Formula & Space group & Case & Functional & Remark & Result \\
\hline
La$_{2}$Ba$_{2}$O$_{2}$SeS$_{2}$ & C2/m & - & GGA-PBEsol & - & relative permittivity ε$_{r}$ (electronic contribution, averaged over directions) 5.313; static refractive index n(0) averaged over directions 2.305 \\
Rb3NbSeTe3 & R3m & +2.4% biaxial strain in the (0001) plane, other dimensions held & GGA-PBEsol & doubtful & relative permittivity ε$_{r}$ (electronic contribution, averaged over directions) 4.905; static refractive index n(0) averaged over directions 2.215 \\
Na2SnCd2Te4 & C2/m & - & EV93 & - & relative permittivity ε$_{r}$ (electronic contribution, averaged over directions) 8.395; static refractive index n(0) averaged over directions 2.897 \\
SnGeCO$_{6}$ & P312 & - & GGA-PBEsol & doubtful & relative permittivity ε$_{r}$ (electronic contribution, averaged over directions) 5.504; static refractive index n(0) averaged over directions 2.346 \\
Ga$_{2}$AsPSe$_{6}$Te$_{2}$ & P1 & - & GGA-PBEsol & doubtful & relative permittivity ε$_{r}$ (electronic contribution, averaged over directions) 13.45; static refractive index n(0) averaged over directions 3.667 \\
Al$_{3}$BN$_{4}$ & P-43m & +1% biaxial strain in the (110) plane, other dimensions held & LDA & - & relative permittivity ε$_{r}$ (electronic contribution, averaged over directions) 4.828; static refractive index n(0) averaged over directions 2.197 \\
ordered Zn$_{0.75}$Cd$_{0.25}$S$_{0.25}$Se$_{0.25}$Te$_{0.5}$ & Cm & - & GGA-PBEsol & doubtful & relative permittivity ε$_{r}$ (electronic contribution, averaged over directions) 8.242; static refractive index n(0) averaged over directions 2.871 \\
Al4NP2As & P-4m2 & on the lattice of Ga4NP2As & GGA-PBEsol & doubtful & relative permittivity ε$_{r}$ (electronic contribution, averaged over directions) 9.543; static refractive index n(0) averaged over directions 3.089 \\
Ga2Te5 & I4/m & - & r2SCAN+D4 & doubtful & relative permittivity ε$_{r}$ (electronic contribution, averaged over directions) 12.84; static refractive index n(0) averaged over directions 3.583 \\
AuSr$_{2}$P & Fm-3m & - & LDA & doubtful & relative permittivity ε$_{r}$ (electronic contribution, averaged over directions) 24.63; static refractive index n(0) averaged over directions 4.963 \\
Al$_{6}$GaInN$_{8}$ & P3m1 & - & GGA-PBEsol & doubtful & relative permittivity ε$_{r}$ (electronic contribution, averaged over directions) 5.176; average lattice thermal conductivity at 300 K 90.11 W/m-K; κ$_{ph}$(300 K) perpendicular to the c axis 121.5 W/m-K; average lattice thermal conductivity of the isotopically pure crystal at 300 K 92.38 W/m-K; static refractive index n(0) averaged over directions 2.275 \\
GaCsSbH & P3m1 & - & GGA-PBEsol & doubtful: two programs disagree under PBEsol & relative permittivity ε$_{r}$ (electronic contribution, averaged over directions) 9.995; static refractive index n(0) averaged over directions 3.162 \\
In$_{2}$CN$_{2}$O$_{2}$ & P6$_{3}$/mmc & - & HLE16 & - & relative permittivity ε$_{r}$ (electronic contribution, averaged over directions) 3.954; static refractive index n(0) averaged over directions 1.988; birefringence (n$_{e}$ − n$_{o}$) 0.387 \\
ZnTiO3 & Cmc21 & +3% uniaxial strain along [010], other dimensions held & GGA-PBEsol & - & relative permittivity ε$_{r}$ (electronic contribution, averaged over directions) 5.986; static refractive index n(0) averaged over directions 2.447 \\
Tl3In2Cl2Br3 & Cm & - & r²SCAN & - & relative permittivity ε$_{r}$ (electronic contribution, averaged over directions) 4.800; static refractive index n(0) averaged over directions 2.191 \\
Y2Cl2I3Br & P1 & - & HLE16 & - & relative permittivity ε$_{r}$ (electronic contribution, averaged over directions) 3.029; static refractive index n(0) averaged over directions 1.740 \\